Calculated properties

the dissociation of adsorbed CH2OH into adsorbed HCHO and H on Mo/N-terminated β-Mo2N(001) was studied in harmonic transition-state theory on rev-vdW-DF2 (remark: this method missed its lab check on barriers), where its log10(k_rev/s⁻¹) at 300 °C, per site at unit coverages equals -0.6.
a substitutional chlorine impurity (Cl_O) in low-density (5.53 g cm⁻³) amorphous InGaZnO4 (at an O site originally bonded to Ga at 1.85 Å, Zn at 1.93 Å, In at 2.14 Å, Fermi level at the conduction band minimum, against ½Cl2 and ½O2) was studied in r2SCAN (remark: a learned potential made the glass; not checked against measurements; one site in one model; the ion has left its site, so it's more like an interstitial near a neutral vacancy; includes a lasting rearrangement of the glass), where its E_f (q = -1) equals 1.62 eV.
Within r²SCAN+rVV10, a surface In atom (bonded to 4 O and 2 F; 1.2 Å below the surface's top heavy atom; one of 3 alike) of fluorinated (111) surface of cubic bixbyite In2O3 with 3.4 bridging F atoms per nm² is found to have a shortest In–O bond length of 2.08 Å, a longest In-O bond distance of 2.28 Å, a shortest In–F bond length of 2.20 Å and a longest In-F bond distance of 2.29 Å.
Within transition-state theory on ωB97M(2)//PBE0-D3(BJ), the gas-phase reaction BiH2(NEt2) → BiH3 + EtN=CHMe (remark: not checked against measurements) is found to have a log10 k_uni (s⁻¹) in the high-pressure limit at 200 °C of -14.6, a log10 k_uni (s⁻¹) in the high-pressure limit at 300 °C of -9.7 and a log10 k_uni (s⁻¹) in the high-pressure limit at 400 °C of -6.2.
Within optB88-vdW//rev-vdW-DF2, NiCp adsorbed on Al/Ni-terminated NiAl(110) precovered with 2.4 Ni(Cp) per nm² (1.64 nm² cell) (remark: the same calculation in rev-vdW-DF2 missed its lab check on clean surfaces) is found to have an energy of formation from Ni(s), CH4(g) and H2(g) of 5.60 eV.
A free-standing 0.44 nm diameter [111] nanowire of RuAl (Pm-3m) (6 atoms per repeat, as Al3Ru3) was studied in RPBE on rescaled r²SCAN geometries (remark: not checked against measurements), where its E − E_bulk per atom at 0 K equals 1.741 eV atom⁻¹ and its excess energy per unit nominal surface area at 0 K equals 2.27 J/m2.
The band of the bend of OH bonded to two Hf (mixed with the Hf-O stretch of OH bonded to two Hf; the 4th highest in wavenumber of 5 such; one mode per cell) at the reacting site after the step O-H* + HfBr4 → O-HfBr3* + HBr on hydroxylated (-111)-oriented monoclinic HfO2 surface with 2.3 × 10¹⁴ terminal and 2.3 × 10¹⁴ bridging OH per cm² (1.3 nm² cell) was studied in PBEsol (remark: not checked against measurements; the product may have lower forms; less sure, as it couples to atoms that were held), where its integrated IR absorption intensity per cell, polarised along the surface normal equals 0.4 km/mol.
Within r²SCAN+rVV10, the reaction Ge2H6(g) → GeH3* + GeH3* (dissociative adsorption; GeH3 goes to the Si atom and GeH3 to the P atom) at the two atoms of one dimer (bare Si and bare P) on Si(001)-(2×1) with all other surface sites capped by H (2.36 nm² cell) is found to have a R(Ge-Si) in the transition-state geometry, new bond of 2.56 Å, a R(Ge-P) in the transition-state geometry, new bond of 3.71 Å, a TS bond length of the Ge–Ge bond that is cleaved of 2.57 Å and a lower bound on the size of the imaginary frequency along the reaction coordinate at the TS of 73 cm-1.
Within r²SCAN+rVV10//rev-vdW-DF2, the decomposition of SiHBr* into SiBr* and H* over Si/Ti-terminated TiSi2(131) in the C54 phase (lattice constants ordered a < b < c) (remark: not checked against measurements) is found to have a reaction energy with each species adsorbed separately of 0.99 eV.
gaseous TiF(NH3) (name: amminefluorotitanium) was studied in ωB97M-V//ωB97X-D3(BJ) (remark: a ground state's spin is unsure), where its electronic spin-state splitting E_doublet − E_quartet equals -0.09 eV.
Within ωB97X-D3(BJ), gaseous InHMeCl (name: chlorohydrido(methyl)indium) is found to have a zero-point energy of 1.170 eV, a lowest harmonic vibrational wavenumber of 29 cm-1 and a maximum harmonic vibrational wavenumber of 3177 cm-1.
Within r²SCAN+rVV10, HF adsorbed on α-quartz SiO2(10-10) with 7.6 vicinal silanols per nm² (coverage 0.76 per nm², intact) is found to have a net charge of the adsorbed species by Bader partitioning of -0.03 e and a vacuum level shift ΔE_vac due to adsorption of 0.18 eV.